Relaxed structures from a DFT study of Cu substituting for Ni at the coincidence interface of NiAl(110) with bcc Ta(110)

They can include metastable forms and reference structures, such as a clean host or a free molecule. Learned potentials proposed many of the starting structures, and made any amorphous part.

A periodic cell (Al48CuNi47Ta36), relaxed in r2SCAN with the first 21 atoms held:
132
Lattice="8.5906 0 0 2.8635 8.0993 0 1.9081 0.719 25.8135" pbc="T T T"
Ta 4.364 1.773 21.035
Ta 7.228 1.773 21.035
Ta 10.091 1.773 21.035
Ta 4.667 7.039 21.037
Ta 7.531 7.039 21.037
Ta 10.395 7.039 21.037
Ta 3.089 4.404 21.104
Ta 5.953 4.404 21.104
Ta 8.816 4.404 21.104
Ni 4.522 8.462 23.332
Ni 7.386 8.462 23.332
Ni 10.249 8.462 23.332
Al 3.049 2.422 23.39
Al 5.913 2.422 23.39
Al 8.776 2.422 23.39
Ni 4.52 4.415 23.36
Ni 7.384 4.415 23.36
Ni 10.247 4.415 23.36
Al 5.99 6.406 23.39
Al 8.854 6.406 23.39
Al 11.718 6.406 23.39
Al 1.178 1.68 1.616
Al 4.041 1.68 1.616
Al 6.905 1.681 1.616
Ni 2.612 3.705 1.614
Ni 5.476 3.705 1.614
Ni 8.339 3.706 1.614
Al 4.046 5.729 1.61
Al 6.91 5.73 1.61
Al 9.774 5.73 1.61
Ni 5.475 7.754 1.604
Ni 8.339 7.755 1.604
Ni 11.203 7.755 1.604
Ni 2.612 1.682 3.647
Ni 5.475 1.682 3.647
Ni 8.339 1.682 3.647
Al 4.043 3.71 3.637
Al 6.908 3.711 3.637
Al 9.771 3.711 3.638
Ni 2.612 5.739 3.632
Ni 5.475 5.738 3.631
Ni 8.341 5.74 3.631
Al 4.044 7.76 3.632
Al 6.907 7.76 3.631
Al 9.772 7.76 3.632
Al 1.181 1.692 5.669
Al 4.043 1.693 5.669
Al 6.908 1.691 5.669
Ni 2.612 3.714 5.665
Ni 5.476 3.712 5.661
Ni 8.339 3.711 5.664
Al 4.044 5.741 5.658
Al 6.908 5.741 5.652
Al 9.772 5.741 5.659
Ni 5.476 7.772 5.655
Ni 8.339 7.771 5.653
Ni 11.203 7.769 5.656
Ni 2.611 1.7 7.7
Ni 5.476 1.698 7.697
Ni 8.341 1.696 7.7
Al 4.042 3.722 7.687
Al 6.905 3.72 7.686
Al 9.768 3.723 7.688
Ni 2.612 5.748 7.683
Ni 5.486 5.747 7.67
Ni 8.329 5.748 7.67
Al 4.048 7.772 7.685
Al 6.91 7.774 7.684
Al 9.773 7.772 7.684
Al 4.044 1.702 9.731
Al 6.906 1.7 9.731
Al 9.77 1.701 9.735
Ni 2.603 3.705 9.716
Ni 5.47 3.703 9.71
Ni 8.327 3.701 9.713
Al 4.064 5.753 9.685
Al 6.908 5.752 9.71
Al 9.751 5.751 9.685
Ni 5.488 7.802 9.712
Ni 8.345 7.8 9.709
Ni 11.212 7.799 9.713
Al 4.028 3.749 11.725
Al 9.716 3.743 11.728
Al 6.87 3.761 11.727
Cu 11.203 5.753 11.737
Al 6.947 7.75 11.729
Al 4.099 7.766 11.73
Al 9.789 7.762 11.726
Ni 2.617 1.716 11.791
Ni 5.474 1.707 11.788
Ni 8.329 1.697 11.791
Ni 5.485 5.757 11.762
Ni 8.332 5.751 11.762
Ta 4.046 5.763 14.029
Ta 6.906 5.767 14.017
Ta 9.765 5.77 14.029
Ta 2.47 3.129 14.086
Ta 5.333 3.13 14.082
Ta 8.197 3.132 14.082
Ta 5.629 8.398 14.086
Ta 8.492 8.401 14.086
Ta 11.355 8.4 14.089
Ta 4.063 1.709 16.382
Ta 6.925 1.709 16.383
Ta 9.789 1.709 16.382
Ta 3.124 4.428 16.42
Ta 5.987 4.428 16.418
Ta 8.849 4.429 16.418
Ta 4.951 7.098 16.428
Ta 7.813 7.1 16.427
Ta 10.675 7.1 16.429
Ta 5.046 3.073 18.696
Ta 7.91 3.074 18.696
Ta 10.772 3.073 18.696
Ta 4.009 5.742 18.705
Ta 6.872 5.742 18.705
Ta 9.736 5.743 18.705
Ta 5.933 8.463 18.742
Ta 8.796 8.463 18.743
Ta 11.66 8.463 18.743
Ni 4.511 2.371 25.404
Ni 7.374 2.371 25.404
Ni 10.238 2.371 25.404
Al 5.952 4.418 25.403
Al 8.815 4.418 25.403
Al 11.679 4.418 25.403
Ni 4.53 6.466 25.399
Ni 7.394 6.467 25.4
Ni 10.258 6.466 25.4
Al 5.953 8.469 25.382
Al 8.816 8.469 25.382
Al 11.68 8.469 25.382

A periodic cell (Al48CuNi47Ta36), relaxed in r2SCAN with the first 21 atoms held:
132
Lattice="8.5906 0 0 2.8635 8.0993 0 1.9081 0.719 25.8135" pbc="T T T"
Ta 4.364 1.773 21.035
Ta 7.228 1.773 21.035
Ta 10.091 1.773 21.035
Ta 4.667 7.039 21.037
Ta 7.531 7.039 21.037
Ta 10.395 7.039 21.037
Ta 3.089 4.404 21.104
Ta 5.953 4.404 21.104
Ta 8.816 4.404 21.104
Ni 4.522 8.462 23.332
Ni 7.386 8.462 23.332
Ni 10.249 8.462 23.332
Al 3.049 2.422 23.39
Al 5.913 2.422 23.39
Al 8.776 2.422 23.39
Ni 4.52 4.415 23.36
Ni 7.384 4.415 23.36
Ni 10.247 4.415 23.36
Al 5.99 6.406 23.39
Al 8.854 6.406 23.39
Al 11.718 6.406 23.39
Al 1.178 1.681 1.613
Al 4.041 1.68 1.613
Al 6.905 1.68 1.613
Ni 2.612 3.706 1.614
Ni 5.475 3.705 1.613
Ni 8.339 3.706 1.613
Al 4.047 5.73 1.612
Al 6.91 5.73 1.612
Al 9.774 5.73 1.612
Ni 5.476 7.754 1.604
Ni 8.339 7.754 1.604
Ni 11.203 7.754 1.604
Ni 2.612 1.682 3.642
Ni 5.474 1.683 3.64
Ni 8.34 1.681 3.641
Al 4.043 3.711 3.637
Al 6.908 3.711 3.636
Al 9.771 3.711 3.637
Ni 2.612 5.739 3.637
Ni 5.476 5.739 3.637
Ni 8.34 5.739 3.637
Al 4.045 7.76 3.631
Al 6.908 7.76 3.631
Al 9.771 7.76 3.631
Al 1.181 1.692 5.663
Al 4.044 1.692 5.663
Al 6.908 1.692 5.657
Ni 2.612 3.714 5.664
Ni 5.476 3.715 5.663
Ni 8.34 3.715 5.662
Al 4.045 5.742 5.66
Al 6.909 5.742 5.662
Al 9.771 5.742 5.662
Ni 5.477 7.77 5.656
Ni 8.339 7.769 5.654
Ni 11.204 7.769 5.655
Ni 2.612 1.698 7.687
Ni 5.486 1.698 7.677
Ni 8.33 1.698 7.678
Al 4.041 3.723 7.689
Al 6.906 3.725 7.688
Al 9.769 3.724 7.689
Ni 5.474 5.743 7.681
Ni 8.34 5.747 7.686
Ni 2.615 5.752 7.681
Al 4.048 7.772 7.686
Al 6.91 7.771 7.686
Al 9.773 7.77 7.685
Al 4.065 1.702 9.691
Al 6.907 1.702 9.725
Al 9.749 1.702 9.692
Ni 2.604 3.694 9.723
Ni 5.469 3.706 9.718
Ni 8.328 3.704 9.718
Al 4.044 5.753 9.71
Al 6.907 5.755 9.71
Al 9.773 5.75 9.71
Ni 5.485 7.81 9.721
Ni 8.351 7.801 9.716
Ni 11.209 7.799 9.717
Al 4.027 3.792 11.733
Al 6.873 3.764 11.731
Al 9.721 3.779 11.736
Al 4.064 7.724 11.733
Al 6.96 7.736 11.737
Al 9.808 7.75 11.732
Cu 2.611 1.71 11.773
Ni 5.472 1.712 11.779
Ni 8.338 1.705 11.778
Ni 11.192 5.747 11.76
Ni 5.489 5.766 11.76
Ni 8.34 5.756 11.759
Ta 4.043 5.768 14.016
Ta 6.909 5.765 14.017
Ta 9.767 5.772 14.017
Ta 2.477 3.142 14.094
Ta 5.342 3.133 14.082
Ta 8.201 3.128 14.083
Ta 5.623 8.39 14.098
Ta 8.489 8.404 14.086
Ta 11.348 8.398 14.085
Ta 4.066 1.706 16.384
Ta 6.928 1.708 16.384
Ta 9.79 1.709 16.384
Ta 3.125 4.429 16.42
Ta 5.99 4.427 16.419
Ta 8.852 4.428 16.418
Ta 4.953 7.097 16.429
Ta 7.816 7.098 16.427
Ta 10.678 7.098 16.429
Ta 5.047 3.072 18.697
Ta 7.911 3.073 18.697
Ta 10.774 3.072 18.697
Ta 4.011 5.741 18.706
Ta 6.875 5.741 18.706
Ta 9.738 5.741 18.706
Ta 5.935 8.461 18.743
Ta 8.798 8.461 18.743
Ta 11.661 8.462 18.743
Ni 4.511 2.371 25.401
Ni 7.374 2.371 25.402
Ni 10.237 2.371 25.402
Al 5.952 4.418 25.403
Al 8.815 4.418 25.403
Al 11.679 4.418 25.403
Ni 4.53 6.467 25.401
Ni 7.394 6.466 25.401
Ni 10.258 6.466 25.401
Al 5.953 8.469 25.382
Al 8.816 8.469 25.382
Al 11.68 8.469 25.382

A periodic cell (Al48CuNi47Ta36), relaxed in r2SCAN with the first 21 atoms held:
132
Lattice="8.5906 0 0 2.8635 8.0993 0 1.9081 0.719 25.8135" pbc="T T T"
Ta 4.364 1.773 21.035
Ta 7.228 1.773 21.035
Ta 10.091 1.773 21.035
Ta 4.667 7.039 21.037
Ta 7.531 7.039 21.037
Ta 10.395 7.039 21.037
Ta 3.089 4.404 21.104
Ta 5.953 4.404 21.104
Ta 8.816 4.404 21.104
Ni 4.522 8.462 23.332
Ni 7.386 8.462 23.332
Ni 10.249 8.462 23.332
Al 3.049 2.422 23.39
Al 5.913 2.422 23.39
Al 8.776 2.422 23.39
Ni 4.52 4.415 23.36
Ni 7.384 4.415 23.36
Ni 10.247 4.415 23.36
Al 5.99 6.406 23.39
Al 8.854 6.406 23.39
Al 11.718 6.406 23.39
Al 1.178 1.675 1.616
Al 4.041 1.675 1.615
Al 6.906 1.675 1.615
Ni 2.612 3.699 1.616
Ni 5.476 3.699 1.616
Ni 8.34 3.7 1.616
Al 4.046 5.724 1.611
Al 6.911 5.724 1.611
Al 9.774 5.724 1.612
Ni 5.475 7.747 1.6
Ni 8.34 7.749 1.601
Ni 11.203 7.749 1.602
Ni 2.612 1.678 3.648
Ni 5.475 1.674 3.644
Ni 8.339 1.673 3.648
Al 4.044 3.703 3.64
Al 6.907 3.702 3.639
Al 9.772 3.703 3.639
Ni 2.613 5.733 3.637
Ni 5.476 5.73 3.633
Ni 8.34 5.729 3.636
Al 4.045 7.753 3.63
Al 6.907 7.752 3.623
Al 9.772 7.752 3.63
Ni 5.486 7.759 5.643
Ni 8.33 7.759 5.643
Al 1.182 1.681 5.67
Al 4.044 1.684 5.669
Al 6.907 1.681 5.669
Ni 2.611 3.705 5.669
Ni 5.477 3.702 5.666
Ni 8.34 3.702 5.665
Al 4.047 5.73 5.66
Al 6.908 5.728 5.66
Al 9.77 5.731 5.66
Ni 11.204 7.759 5.656
Ni 2.616 1.686 7.701
Ni 5.473 1.683 7.698
Ni 8.339 1.681 7.699
Al 4.044 3.708 7.689
Al 6.905 3.706 7.689
Al 9.767 3.707 7.69
Ni 2.612 5.728 7.678
Ni 5.482 5.733 7.684
Ni 8.334 5.731 7.686
Al 4.066 7.757 7.662
Al 6.91 7.759 7.686
Al 9.755 7.755 7.662
Al 4.044 1.689 9.737
Al 6.888 1.704 9.737
Al 9.788 1.71 9.736
Ni 2.612 3.702 9.718
Ni 5.467 3.691 9.719
Ni 8.322 3.678 9.718
Al 4.062 5.721 9.711
Al 6.909 5.738 9.714
Al 9.754 5.715 9.711
Ni 5.491 7.787 9.718
Ni 8.344 7.785 9.717
Cu 11.212 7.777 9.711
Al 4.011 3.752 11.732
Al 6.872 3.753 11.735
Al 9.734 3.752 11.731
Al 6.946 7.738 11.735
Ni 2.611 1.7 11.788
Ni 5.472 1.698 11.793
Ni 8.337 1.701 11.795
Ni 5.478 5.744 11.76
Ni 8.339 5.743 11.759
Ni 11.204 5.738 11.763
Al 4.098 7.737 11.755
Al 9.796 7.736 11.757
Ta 4.042 5.766 14.017
Ta 6.905 5.769 14.016
Ta 9.771 5.767 14.017
Ta 2.476 3.136 14.081
Ta 5.34 3.133 14.085
Ta 8.203 3.14 14.089
Ta 5.628 8.403 14.091
Ta 8.486 8.401 14.095
Ta 11.352 8.405 14.085
Ta 4.065 1.71 16.383
Ta 6.929 1.71 16.383
Ta 9.792 1.71 16.381
Ta 3.128 4.43 16.418
Ta 5.991 4.431 16.418
Ta 8.855 4.431 16.419
Ta 4.95 7.098 16.427
Ta 7.814 7.098 16.429
Ta 10.678 7.099 16.426
Ta 5.049 3.072 18.696
Ta 7.912 3.072 18.696
Ta 10.776 3.072 18.696
Ta 4.012 5.741 18.705
Ta 6.876 5.741 18.706
Ta 9.74 5.741 18.705
Ta 5.934 8.461 18.742
Ta 8.798 8.462 18.743
Ta 11.662 8.462 18.742
Ni 4.51 2.368 25.403
Ni 7.374 2.369 25.403
Ni 10.238 2.369 25.403
Al 5.952 4.415 25.404
Al 8.816 4.416 25.404
Al 11.679 4.415 25.404
Ni 4.53 6.463 25.401
Ni 7.394 6.463 25.4
Ni 10.258 6.465 25.401
Al 5.953 8.466 25.381
Al 8.816 8.466 25.381
Al 11.68 8.467 25.381

A periodic cell (Al48CuNi47Ta36), relaxed in r2SCAN with the first 21 atoms held:
132
Lattice="8.5906 0 0 2.8635 8.0993 0 1.9081 0.719 25.8135" pbc="T T T"
Ta 4.364 1.773 21.035
Ta 7.228 1.773 21.035
Ta 10.091 1.773 21.035
Ta 4.667 7.039 21.037
Ta 7.531 7.039 21.037
Ta 10.395 7.039 21.037
Ta 3.089 4.404 21.104
Ta 5.953 4.404 21.104
Ta 8.816 4.404 21.104
Ni 4.522 8.462 23.332
Ni 7.386 8.462 23.332
Ni 10.249 8.462 23.332
Al 3.049 2.422 23.39
Al 5.913 2.422 23.39
Al 8.776 2.422 23.39
Ni 4.52 4.415 23.36
Ni 7.384 4.415 23.36
Ni 10.247 4.415 23.36
Al 5.99 6.406 23.39
Al 8.854 6.406 23.39
Al 11.718 6.406 23.39
Al 1.178 1.684 1.616
Al 4.041 1.684 1.616
Al 6.906 1.684 1.615
Ni 2.612 3.709 1.612
Ni 5.475 3.709 1.611
Ni 8.341 3.711 1.61
Al 4.047 5.734 1.612
Al 6.91 5.734 1.61
Al 9.775 5.734 1.611
Ni 5.475 7.758 1.606
Ni 8.34 7.758 1.607
Ni 11.204 7.759 1.606
Ni 2.612 1.689 3.648
Ni 5.476 1.688 3.645
Ni 8.34 1.684 3.649
Al 4.044 3.717 3.636
Al 6.908 3.716 3.629
Al 9.771 3.716 3.636
Ni 2.613 5.743 3.637
Ni 5.477 5.747 3.636
Ni 8.34 5.746 3.633
Al 4.044 7.766 3.633
Al 6.908 7.767 3.633
Al 9.772 7.766 3.634
Al 1.18 1.701 5.67
Al 4.046 1.701 5.669
Al 6.908 1.697 5.669
Ni 2.612 3.722 5.664
Ni 5.486 3.721 5.651
Ni 8.33 3.721 5.651
Al 4.047 5.749 5.66
Al 9.769 5.75 5.659
Al 6.908 5.752 5.66
Ni 5.476 7.779 5.658
Ni 8.339 7.778 5.657
Ni 11.206 7.775 5.661
Ni 2.613 1.712 7.698
Ni 5.48 1.71 7.698
Ni 8.336 1.707 7.701
Al 4.061 3.736 7.665
Al 6.906 3.732 7.689
Al 9.75 3.734 7.665
Ni 2.613 5.764 7.676
Ni 5.482 5.761 7.685
Ni 8.334 5.758 7.684
Al 4.049 7.784 7.688
Al 6.911 7.785 7.686
Al 9.772 7.783 7.686
Al 4.062 1.696 9.737
Al 6.907 1.71 9.737
Al 9.753 1.69 9.736
Cu 2.604 3.722 9.713
Ni 5.473 3.715 9.719
Ni 8.324 3.712 9.719
Al 4.063 5.786 9.712
Al 6.908 5.763 9.714
Al 9.754 5.78 9.712
Ni 5.494 7.822 9.717
Ni 8.349 7.809 9.718
Ni 11.204 7.798 9.716
Al 6.872 3.77 11.734
Al 4.084 7.756 11.732
Al 6.946 7.755 11.736
Al 9.807 7.757 11.733
Ni 2.611 1.71 11.796
Ni 5.475 1.713 11.793
Ni 8.337 1.712 11.789
Al 4.022 3.773 11.756
Al 9.72 3.771 11.755
Ni 5.479 5.764 11.759
Ni 8.339 5.763 11.76
Ni 11.205 5.769 11.763
Ta 4.043 5.764 14.017
Ta 6.909 5.763 14.016
Ta 9.772 5.766 14.017
Ta 2.475 3.121 14.081
Ta 5.341 3.125 14.092
Ta 8.199 3.124 14.089
Ta 5.625 8.386 14.093
Ta 8.488 8.392 14.089
Ta 11.352 8.391 14.084
Ta 4.062 1.702 16.382
Ta 6.926 1.703 16.382
Ta 9.79 1.703 16.38
Ta 3.126 4.424 16.417
Ta 5.99 4.425 16.42
Ta 8.854 4.425 16.417
Ta 4.951 7.093 16.429
Ta 7.815 7.092 16.428
Ta 10.678 7.093 16.427
Ta 5.047 3.07 18.696
Ta 7.911 3.07 18.695
Ta 10.774 3.071 18.695
Ta 4.011 5.739 18.705
Ta 6.875 5.739 18.706
Ta 9.739 5.739 18.705
Ta 5.934 8.46 18.743
Ta 8.798 8.46 18.743
Ta 11.662 8.46 18.742
Ni 4.51 2.373 25.404
Ni 7.374 2.373 25.404
Ni 10.238 2.374 25.403
Al 5.952 4.42 25.402
Al 8.815 4.42 25.402
Al 11.68 4.42 25.402
Ni 4.531 6.469 25.401
Ni 7.394 6.468 25.4
Ni 10.258 6.469 25.4
Al 5.953 8.471 25.383
Al 8.816 8.471 25.383
Al 11.68 8.471 25.383

A slab (Al48CuNi47Ta36), relaxed in r2SCAN with the first 21 atoms held:
132
Lattice="8.5906 0 0 2.8635 8.0993 0 0 0 36.48" pbc="T T F"
Ta 1.503 1.775 13.38
Ta 4.367 1.775 13.38
Ta 7.23 1.775 13.38
Ta 3.086 4.408 13.448
Ta 5.95 4.408 13.448
Ta 8.814 4.408 13.448
Ta 4.67 7.041 13.38
Ta 7.533 7.041 13.38
Ta 10.397 7.041 13.38
Ni 1.654 0.359 15.676
Ni 4.518 0.359 15.676
Ni 7.381 0.359 15.676
Al 3.048 2.416 15.734
Al 5.911 2.416 15.734
Al 8.775 2.416 15.734
Ni 1.654 4.408 15.704
Ni 4.518 4.408 15.704
Ni 7.382 4.408 15.704
Al 3.125 6.4 15.734
Al 5.989 6.4 15.734
Al 8.852 6.4 15.734
Ta 0.222 0.36 6.505
Ta 3.085 0.36 6.506
Ta 5.949 0.359 6.506
Ta 2.129 3.048 6.504
Ta 4.993 3.048 6.504
Ta 7.856 3.048 6.504
Ta 4.042 5.77 6.503
Ta 6.906 5.771 6.504
Ta 9.769 5.771 6.504
Ta 1.189 1.706 8.745
Ta 4.053 1.706 8.745
Ta 6.916 1.706 8.745
Ta 3.086 4.409 8.726
Ta 5.949 4.409 8.726
Ta 8.813 4.409 8.726
Ta 4.982 7.111 8.745
Ta 7.845 7.112 8.745
Ta 10.709 7.112 8.745
Ta 2.166 3.08 11.049
Ta 5.03 3.08 11.049
Ta 7.893 3.08 11.049
Ta 4.005 5.738 11.049
Ta 6.868 5.738 11.049
Ta 9.732 5.738 11.049
Ta 0.223 0.359 11.101
Ta 3.086 0.359 11.101
Ta 5.949 0.359 11.101
Al 0.223 0.357 17.729
Al 3.087 0.357 17.729
Al 5.95 0.357 17.729
Ni 1.645 2.359 17.746
Ni 4.509 2.359 17.746
Ni 7.372 2.36 17.745
Al 3.087 4.407 17.75
Al 5.95 4.407 17.75
Al 8.814 4.407 17.75
Ni 4.528 6.454 17.747
Ni 7.392 6.454 17.748
Ni 10.255 6.454 17.748
Ni 1.655 0.356 19.767
Ni 4.519 0.356 19.767
Ni 7.382 0.356 19.767
Al 3.084 2.381 19.77
Al 5.948 2.381 19.77
Al 8.811 2.381 19.77
Ni 1.655 4.406 19.776
Ni 4.519 4.405 19.775
Ni 7.382 4.406 19.775
Al 3.09 6.43 19.774
Al 5.953 6.43 19.774
Al 8.817 6.43 19.775
Al 0.224 0.355 21.795
Al 3.086 0.355 21.795
Al 5.951 0.354 21.794
Ni 1.655 2.377 21.793
Ni 4.519 2.376 21.793
Ni 7.382 2.376 21.794
Al 3.088 4.405 21.799
Al 5.95 4.405 21.8
Al 8.814 4.405 21.799
Ni 4.519 6.434 21.801
Ni 7.381 6.435 21.802
Ni 10.248 6.432 21.802
Ni 1.655 0.355 23.819
Ni 4.518 0.354 23.819
Ni 7.384 0.354 23.817
Al 3.087 2.38 23.819
Al 5.951 2.379 23.82
Al 8.814 2.38 23.82
Ni 1.656 4.404 23.826
Ni 4.519 4.403 23.827
Ni 7.382 4.404 23.825
Al 3.09 6.429 23.831
Al 5.949 6.428 23.831
Al 8.815 6.428 23.826
Al 0.225 0.354 25.842
Al 3.086 0.352 25.844
Al 5.952 0.352 25.843
Ni 1.658 2.385 25.849
Ni 4.517 2.371 25.849
Al 3.089 4.404 25.848
Al 5.95 4.402 25.846
Al 8.814 4.404 25.846
Ni 7.383 2.378 25.853
Ni 4.519 6.428 25.881
Ni 7.387 6.427 25.863
Ni 10.242 6.429 25.863
Ni 1.654 0.349 27.854
Ni 7.386 0.347 27.854
Ni 4.519 0.351 27.856
Al 3.088 2.377 27.874
Al 5.953 2.375 27.868
Al 8.814 2.38 27.868
Ni 1.656 4.404 27.86
Ni 4.521 4.407 27.859
Ni 7.38 4.408 27.858
Al 3.085 6.426 27.887
Al 5.955 6.43 27.887
Al 8.815 6.428 27.896
Ni 1.64 2.361 29.786
Ni 4.536 2.393 29.786
Ni 7.383 2.377 29.784
Ni 7.364 6.429 29.805
Ni 10.266 6.425 29.806
Al 5.951 0.35 29.975
Al 0.195 0.384 29.972
Al 3.118 0.396 29.967
Al 3.058 4.359 29.969
Al 5.982 4.37 29.974
Al 8.815 4.404 29.977
Cu 4.52 6.426 29.952

A slab (Al48CuNi47Ta36), relaxed in r2SCAN with the first 21 atoms held:
132
Lattice="8.5906 0 0 2.8635 8.0993 0 0 0 36.48" pbc="T T F"
Ta 1.503 1.775 13.38
Ta 4.367 1.775 13.38
Ta 7.23 1.775 13.38
Ta 3.086 4.408 13.448
Ta 5.95 4.408 13.448
Ta 8.814 4.408 13.448
Ta 4.67 7.041 13.38
Ta 7.533 7.041 13.38
Ta 10.397 7.041 13.38
Ni 1.654 0.359 15.676
Ni 4.518 0.359 15.676
Ni 7.381 0.359 15.676
Al 3.048 2.416 15.734
Al 5.911 2.416 15.734
Al 8.775 2.416 15.734
Ni 1.654 4.408 15.704
Ni 4.518 4.408 15.704
Ni 7.382 4.408 15.704
Al 3.125 6.4 15.734
Al 5.989 6.4 15.734
Al 8.852 6.4 15.734
Ta 0.222 0.359 6.505
Ta 3.085 0.359 6.505
Ta 5.949 0.359 6.505
Ta 2.129 3.048 6.503
Ta 4.993 3.048 6.503
Ta 7.856 3.048 6.503
Ta 4.042 5.77 6.503
Ta 6.906 5.77 6.503
Ta 9.769 5.77 6.503
Ta 1.189 1.706 8.744
Ta 4.053 1.706 8.744
Ta 6.916 1.706 8.744
Ta 3.086 4.409 8.726
Ta 5.949 4.409 8.726
Ta 8.813 4.409 8.726
Ta 4.982 7.111 8.744
Ta 7.846 7.111 8.744
Ta 10.709 7.111 8.744
Ta 2.166 3.08 11.048
Ta 5.03 3.079 11.048
Ta 7.894 3.079 11.048
Ta 4.005 5.738 11.049
Ta 6.869 5.737 11.048
Ta 9.732 5.738 11.048
Ta 0.223 0.359 11.101
Ta 3.086 0.359 11.1
Ta 5.949 0.359 11.1
Al 0.223 0.358 17.729
Al 3.086 0.358 17.729
Al 5.95 0.358 17.729
Ni 1.645 2.361 17.746
Ni 4.508 2.36 17.746
Ni 7.372 2.36 17.746
Al 3.087 4.408 17.749
Al 5.95 4.407 17.749
Al 8.813 4.408 17.749
Ni 4.528 6.456 17.746
Ni 7.392 6.455 17.746
Ni 10.255 6.456 17.746
Ni 1.655 0.358 19.766
Ni 4.518 0.357 19.766
Ni 7.382 0.357 19.767
Al 3.084 2.383 19.772
Al 5.947 2.383 19.771
Al 8.811 2.383 19.771
Ni 1.656 4.407 19.773
Ni 4.518 4.407 19.774
Ni 7.381 4.407 19.773
Al 3.09 6.431 19.772
Al 5.952 6.432 19.772
Al 8.816 6.431 19.771
Al 0.223 0.357 21.793
Al 3.086 0.357 21.792
Al 5.95 0.357 21.793
Ni 1.654 2.375 21.798
Ni 4.518 2.379 21.798
Ni 7.381 2.377 21.795
Al 3.087 4.406 21.798
Al 5.949 4.407 21.798
Al 8.814 4.407 21.792
Ni 4.519 6.434 21.798
Ni 7.382 6.438 21.798
Ni 10.246 6.436 21.796
Ni 1.656 0.358 23.815
Ni 4.517 0.355 23.815
Ni 7.382 0.356 23.817
Al 3.086 2.382 23.824
Al 5.95 2.381 23.823
Al 8.813 2.381 23.823
Ni 1.648 4.407 23.815
Ni 4.518 4.406 23.831
Ni 7.389 4.405 23.815
Al 3.086 6.431 23.823
Al 5.95 6.43 23.825
Al 8.814 6.431 23.823
Al 0.222 0.357 25.84
Al 3.086 0.356 25.842
Al 5.951 0.355 25.84
Al 3.073 4.405 25.83
Al 5.964 4.407 25.83
Al 8.814 4.406 25.847
Ni 1.653 2.381 25.863
Ni 4.518 2.377 25.859
Ni 7.383 2.382 25.859
Ni 4.518 6.435 25.859
Ni 7.383 6.431 25.863
Ni 10.244 6.43 25.86
Ni 1.644 0.346 27.856
Ni 4.529 0.366 27.856
Ni 7.382 0.356 27.856
Al 3.068 2.355 27.884
Al 5.968 2.363 27.882
Al 8.813 2.382 27.884
Ni 1.652 4.404 27.861
Cu 4.519 4.406 27.904
Ni 7.384 4.407 27.861
Al 3.068 6.448 27.882
Al 8.814 6.429 27.884
Al 5.968 6.456 27.884
Ni 1.652 2.377 29.802
Ni 4.521 2.387 29.8
Ni 7.38 2.384 29.801
Ni 4.516 6.424 29.8
Ni 7.384 6.434 29.803
Ni 10.247 6.428 29.801
Al 0.219 0.358 29.981
Al 3.086 0.356 29.974
Al 5.954 0.354 29.981
Al 3.068 4.402 30.038
Al 5.969 4.409 30.039
Al 8.814 4.406 29.978
